First-principles data

* TiCoAl (space group No. 189): SevenNet-l3i5 (machine-learned potential) formation energy -0.63 eV atom⁻¹
* WIr$_{2}$Co (space group No. 139), spins up-down-up-down: WC near-Fermi-level density of states (DOS, window half-width ≈ 0.4 eV) 1.045 states/eV per atom, max. atomic spin moment m$_{s}$ 0.000 μ_B, ΔE with respect to the parallel-spin start 42.64 meV per Co atom
* Fe$_{3}$GaCd$_{2}$ (space group No. 123): r²SCAN mean atomic volume 15.0 Å3/atom
* NiCu$_{3}$Al$_{3}$ (space group No. 160): PBEsol formation energy -0.18 eV atom⁻¹
* Cu2CrSe4 (space group I-42m), -1% uniaxial strain along [001]: HSE06 calculated energy gap 0.89 eV
* NbNi2CoAl2 (space group Pmma): SevenNet-0 (machine-learned potential) formation energy -0.48 eV atom⁻¹
* C$_{5}$H$_{10}$N$_{2}$O$_{6}$ (space group No. 4): r²SCAN+D3(BJ) lowest Γ-point phonon frequency excluding acoustic modes (imaginary reported as negative) 60.51 cm⁻¹
* Zr$_{3}$Pt$_{4}$As$_{4}$ (space group No. 121): PET-OMat-S (machine-learned potential) single-crystal elastic constant C44 38.00 GPa, VRH Poisson's ratio 0.356, polycrystalline longitudinal sound velocity 3.985 km s⁻¹, S-wave velocity of the polycrystalline material 1.883 km s⁻¹, elastic Debye temperature θ$_{D}$ 227.3 K